First-principles data

Bi2VSr (I4/mmm, #139), -1.5% biaxial strain in the (001) plane, other dimensions held / GGA-PBEsol / density of states N(E) averaged over approximately E_F ± 0.2 eV: 0.652 states/eV per atom / spin polarization near the Fermi level: 31.35 % / largest atomic spin magnetic moment: 2.418 Bohr magnetons / ΔE vs. the undeformed cell: 4.445 meV per atom / average in-plane stress (tensile positive): -1.604 GPa
Nb (Im-3m) / WC / density of states N(E) averaged over approximately E_F ± 0.2 eV: 1.472 states/eV per atom / mean magnitude of the group velocity on the Fermi surface: 5.759 10⁵ m/s
Nb3Ag (Pm-3m), on the lattice of Zr3Ag / r2SCAN meta-GGA / density of states N(E) averaged over approximately E_F ± 0.2 eV: 1.611 states/eV per atom / mean magnitude of the group velocity on the Fermi surface: 2.993 10⁵ m/s
GaInLa (P-6m2, #187), on the lattice of LaHgGa / GGA-PBE / density of states N(E) averaged over approximately E_F ± 0.2 eV: 0.612 states/eV per atom / mean magnitude of the group velocity on the Fermi surface: 4.811 10⁵ m/s
CuIr (Cmmm, #65) / GGA-PBEsol / density of states N(E) averaged over approximately E_F ± 0.2 eV: 1.060 states/eV per atom / mean magnitude of the group velocity on the Fermi surface: 3.852 10⁵ m/s
TaScGe4 (F222, #22), +0.8% uniaxial strain along [100] / DFT-LDA / density of states N(E) averaged over approximately E_F ± 0.2 eV: 0.355 states/eV per atom
TiSi (titanium monosilicide) (Cmmm, #65) / r2SCAN meta-GGA / density of states N(E) averaged over approximately E_F ± 0.2 eV: 0.511 states/eV per atom
fluorite-type PtSn2 (Fm-3m) / DFT-LDA / density of states N(E) averaged over approximately E_F ± 0.2 eV: 0.374 states/eV per atom / mean magnitude of the group velocity on the Fermi surface: 8.785 10⁵ m/s
VGeAl (Fdd2, #43) / AM05 / density of states N(E) averaged over approximately E_F ± 0.2 eV: 0.424 states/eV per atom
ZnGeN2 (zinc germanium nitride) (P-6m2, #187), on the lattice of ZnSiN2 / optB88-vdW / density of states N(E) averaged over approximately E_F ± 0.2 eV: 0.416 states/eV per atom
Zr2CSi (Pmc2_1, #26) / r2SCAN meta-GGA / density of states N(E) averaged over approximately E_F ± 0.2 eV: 0.227 states/eV per atom
AlIrCo2 (Immm, #71) / GGA-PBEsol / density of states N(E) averaged over approximately E_F ± 0.2 eV: 1.046 states/eV per atom / mean magnitude of the group velocity on the Fermi surface: 2.284 10⁵ m/s / spin polarization near the Fermi level: -54.12 % / largest atomic spin magnetic moment: 1.537 Bohr magnetons / orientationally averaged unscreened plasma frequency: 4.372 eV / direction-averaged ρλ: 8.918 10⁻¹⁶ Ω m²
MgRhP2 (R3m) / revPBE / density of states N(E) averaged over approximately E_F ± 0.2 eV: 0.535 states/eV per atom / mean magnitude of the group velocity on the Fermi surface: 4.818 10⁵ m/s
HfMoN (I-4m2) / GGA-PBE / density of states N(E) averaged over approximately E_F ± 0.2 eV: 0.506 states/eV per atom
TiZrSe4 (P-4m2, #115) / GGA-PBEsol / density of states N(E) averaged over approximately E_F ± 0.2 eV: 0.130 states/eV per atom
ZnMo3N (Pm-3m, #221) / r2SCAN meta-GGA / density of states N(E) averaged over approximately E_F ± 0.2 eV: 0.636 states/eV per atom